hexagonal ZrB2 (P6/mmm) (AlB2-type crystal, [-12-10] shear loading on (10-10), cell otherwise free to relax) was studied in DFT-r2SCAN, where its stored elastic energy under 1.4% shear deformation equals 1.6 meV atom⁻¹, its stored elastic energy under 3.5% shear deformation equals 10.2 meV atom⁻¹, its stored elastic energy under 7% shear deformation equals 40.5 meV atom⁻¹, its stored elastic energy under 10.5% shear deformation equals 89.7 meV atom⁻¹, its stored elastic energy under 14% shear deformation equals 154.9 meV atom⁻¹ and its stored elastic energy under 17.5% shear deformation equals 228.6 meV atom⁻¹. Within DFT-r2SCAN, a periodically ordered alloy containing 1 Te_Si per 16 Si lattice sites in Si (Fd-3m) (charge-neutral Si15Te cell with F-43m symmetry, sheared on the (111) plane in the [11-2] direction, remaining stresses relaxed to zero) is found to have a stored elastic energy under 1.4% shear deformation of 0.4 meV atom⁻¹, a stored elastic energy under 3.5% shear deformation of 2.6 meV atom⁻¹, a stored elastic energy under 7% shear deformation of 9.4 meV atom⁻¹, a stored elastic energy under 8.8% shear deformation of 14.0 meV atom⁻¹, a stored elastic energy under 10.5% shear deformation of 19.4 meV atom⁻¹ and a stored elastic energy under 14% shear deformation of 32.5 meV atom⁻¹. Within DFT-r2SCAN, GaAs (F-43m) (in biaxial tension in (110), equal strains in the plane, free along its normal) is found to have an elastic strain energy per atom under a biaxial strain of 0.8% of 1.4 meV atom⁻¹, an elastic strain energy per atom under a biaxial strain of 2% of 8.9 meV atom⁻¹, an elastic strain energy per atom under a biaxial strain of 4% of 34.3 meV atom⁻¹, an elastic strain energy per atom under a biaxial strain of 6% of 74.0 meV atom⁻¹, an elastic strain energy per atom under a biaxial strain of 8% of 126.1 meV atom⁻¹ and an elastic strain energy per atom under a biaxial strain of 10% of 188.0 meV atom⁻¹. Within DFT-r2SCAN, Rh (Fm-3m) (in uniaxial strain normal to (100), lateral lattice held) (remark: run without spin, though a magnetic state lies lower at the highest stress; past the first instability in r2SCAN) is found to have an energy relative to the unstrained structure at 12% tensile strain of 211.4 meV atom⁻¹, an energy relative to the unstrained structure at 15% tensile strain of 307.8 meV atom⁻¹, an energy relative to the unstrained structure at 18% tensile strain of 412.0 meV atom⁻¹, an energy relative to the unstrained structure at 21% tensile strain of 520.1 meV atom⁻¹, an energy relative to the unstrained structure at 24% tensile strain of 629.2 meV atom⁻¹ and an energy relative to the unstrained structure at 27% tensile strain of 738.1 meV atom⁻¹. Within DFT-r2SCAN, cubic CoSi2 (Fm-3m) (CaF2-type, under uniaxial tensile stress along [100]) (remark: run without spin, though a magnetic state lies lower at the highest stress; past the first instability in r2SCAN) is found to have an energy relative to the unstrained structure at 45% tensile strain of 675.5 meV atom⁻¹, an energy relative to the unstrained structure at 47.5% tensile strain of 741.0 meV atom⁻¹, an energy relative to the unstrained structure at 50% tensile strain of 807.4 meV atom⁻¹, an energy relative to the unstrained structure at 52.5% tensile strain of 874.4 meV atom⁻¹, an energy relative to the unstrained structure at 55% tensile strain of 941.7 meV atom⁻¹ and an energy relative to the unstrained structure at 57.5% tensile strain of 1009.0 meV atom⁻¹. hexagonal ZnO (P63mc) (B4 structure, fully relaxed (pure) shear in the (10-11)[-12-10] system) was studied in DFT-r2SCAN, where its stored elastic energy under 31.5% shear deformation equals 121.4 meV atom⁻¹. rhombohedral Al2O3 (R-3c) (α-Al2O3 structure type, tensile axis ∥ [0001], other σ_ij = 0) was studied in DFT-r2SCAN (remark: past the first instability in r2SCAN), where its energy relative to the unstrained structure at 15% tensile strain equals 249.0 meV atom⁻¹, its energy relative to the unstrained structure at 17.5% tensile strain equals 329.7 meV atom⁻¹, its energy relative to the unstrained structure at 20% tensile strain equals 415.6 meV atom⁻¹, its energy relative to the unstrained structure at 21.2% tensile strain equals 458.5 meV atom⁻¹ and its energy relative to the unstrained structure at 22.5% tensile strain equals 499.8 meV atom⁻¹. hexagonal SiC (P63mc) (4H phase, isotropic in-plane tensile strain in (10-10), relaxed along the plane normal) was studied in DFT-r2SCAN (remark: past the first instability in r2SCAN), where its elastic strain energy per atom under a biaxial strain of 16% equals 671.6 meV atom⁻¹, its elastic strain energy per atom under a biaxial strain of 18% equals 808.2 meV atom⁻¹, its elastic strain energy per atom under a biaxial strain of 20% equals 947.4 meV atom⁻¹, its elastic strain energy per atom under a biaxial strain of 22% equals 1086.9 meV atom⁻¹ and its elastic strain energy per atom under a biaxial strain of 24% equals 1223.9 meV atom⁻¹. rhombohedral LiTaO3 (R3c) (LiNbO3-type phase, stretched in the [2-1-10] direction under uniaxial stress conditions) was studied in DFT-r2SCAN, where its energy relative to the unstrained structure at 1% tensile strain equals 0.6 meV atom⁻¹, its energy relative to the unstrained structure at 2.5% tensile strain equals 4.0 meV atom⁻¹, its energy relative to the unstrained structure at 5% tensile strain equals 15.9 meV atom⁻¹, its energy relative to the unstrained structure at 7.5% tensile strain equals 34.3 meV atom⁻¹, its energy relative to the unstrained structure at 8.1% tensile strain equals 39.5 meV atom⁻¹ and its energy relative to the unstrained structure at 8.8% tensile strain equals 44.9 meV atom⁻¹. Within DFT-r2SCAN, trigonal SiO2 (P3121) (low-quartz structure, stretched by the same strain along both in-plane axes of (0001), thickness free to change) (remark: past the peak, where the crystal may have given way; past the first instability in r2SCAN) is found to have an elastic strain energy per atom under a biaxial strain of 40% of 1454.6 meV atom⁻¹. Within DFT-r2SCAN, hexagonal Ti (P63/mmc) ([0001] tensile deformation with full transverse and shear relaxation) (remark: in r2SCAN the structure is unstable, or nearly so, even before it's strained) is found to have an energy relative to the unstrained structure at 1% tensile strain of 0.9 meV atom⁻¹, an energy relative to the unstrained structure at 2.5% tensile strain of 5.2 meV atom⁻¹, an energy relative to the unstrained structure at 5% tensile strain of 20.5 meV atom⁻¹, an energy relative to the unstrained structure at 7.5% tensile strain of 45.6 meV atom⁻¹, an energy relative to the unstrained structure at 10% tensile strain of 78.8 meV atom⁻¹ and an energy relative to the unstrained structure at 12.5% tensile strain of 117.6 meV atom⁻¹. Within DFT-r2SCAN, a periodically ordered alloy containing 1 Y_Al per 8 Al lattice sites in AlN (P63mc) (B4 parent lattice, cell formula Al7YN8, cell symmetry P3m1, total charge 0, tensile axis [0001], uniaxial stress conditions) is found to have an energy relative to the unstrained structure at 1% tensile strain of 1.0 meV atom⁻¹, an energy relative to the unstrained structure at 2.5% tensile strain of 6.1 meV atom⁻¹, an energy relative to the unstrained structure at 5% tensile strain of 24.5 meV atom⁻¹, an energy relative to the unstrained structure at 7.5% tensile strain of 54.7 meV atom⁻¹, an energy relative to the unstrained structure at 10% tensile strain of 95.3 meV atom⁻¹ and an energy relative to the unstrained structure at 12.5% tensile strain of 143.7 meV atom⁻¹. monoclinic Ga2O3 (C2/m) (monoclinic β-gallia structure with a > c > b and β = 104°, sheared along [010] on (001), all other stresses zero) was studied in DFT-r2SCAN, where its stored elastic energy under 14% shear deformation equals 22.2 meV atom⁻¹. Within DFT-r2SCAN, trigonal La2O3 (P-3m1) (A-type structure, in shear on (0001) along [-12-10], other stresses relaxed) (remark: the structure may change to another form before the highest stress; the indices depend on the axes' setting, which may be turned 180° about c from the usual one) is found to have a stored elastic energy under 45.5% shear deformation of 199.2 meV atom⁻¹ and a stored elastic energy under 49% shear deformation of 219.3 meV atom⁻¹. Within DFT-r2SCAN, cubic TiN (Fm-3m) (biaxial tension, ε_xx = ε_yy, σ_zz = 0, z ⊥ (110)) (remark: run without spin, though a magnetic state lies lower at the highest stress; past the first instability in r2SCAN) is found to have an elastic strain energy per atom under a biaxial strain of 10% of 300.9 meV atom⁻¹, an elastic strain energy per atom under a biaxial strain of 12% of 416.9 meV atom⁻¹, an elastic strain energy per atom under a biaxial strain of 14% of 546.0 meV atom⁻¹, an elastic strain energy per atom under a biaxial strain of 16% of 686.2 meV atom⁻¹, an elastic strain energy per atom under a biaxial strain of 18% of 835.1 meV atom⁻¹ and an elastic strain energy per atom under a biaxial strain of 20% of 990.7 meV atom⁻¹. cubic Mo (Im-3m) (uniaxial deformation normal to the (110) planes, Poisson effect suppressed) was studied in DFT-r2SCAN, where its energy relative to the unstrained structure at 18% tensile strain equals 464.1 meV atom⁻¹. tetragonal WSi2 (I4/mmm) (C11b, [100](011) shear, all other σ_ij = 0) was studied in DFT-r2SCAN, where its stored elastic energy under 1.4% shear deformation equals 1.8 meV atom⁻¹, its stored elastic energy under 3.5% shear deformation equals 11.2 meV atom⁻¹, its stored elastic energy under 7% shear deformation equals 44.0 meV atom⁻¹, its stored elastic energy under 10.5% shear deformation equals 96.8 meV atom⁻¹ and its stored elastic energy under 14% shear deformation equals 166.7 meV atom⁻¹. Within DFT-r2SCAN, Si3N4 (P63/m) (β-Si3N4-type structure, in uniaxial strain normal to (0001), lateral lattice held) is found to have an energy relative to the unstrained structure at 1.2% tensile strain of 2.6 meV atom⁻¹, an energy relative to the unstrained structure at 3% tensile strain of 15.7 meV atom⁻¹, an energy relative to the unstrained structure at 6% tensile strain of 59.6 meV atom⁻¹, an energy relative to the unstrained structure at 9% tensile strain of 126.4 meV atom⁻¹, an energy relative to the unstrained structure at 12% tensile strain of 211.6 meV atom⁻¹ and an energy relative to the unstrained structure at 15% tensile strain of 310.8 meV atom⁻¹. Within DFT-r2SCAN, tetragonal MoSi2 (I4/mmm) (C11b, [1-11](110) shear, all other σ_ij = 0) is found to have a stored elastic energy under 1.4% shear deformation of 1.6 meV atom⁻¹, a stored elastic energy under 3.5% shear deformation of 9.9 meV atom⁻¹, a stored elastic energy under 7% shear deformation of 39.2 meV atom⁻¹, a stored elastic energy under 10.5% shear deformation of 86.5 meV atom⁻¹, a stored elastic energy under 14% shear deformation of 149.6 meV atom⁻¹ and a stored elastic energy under 17.5% shear deformation of 225.2 meV atom⁻¹.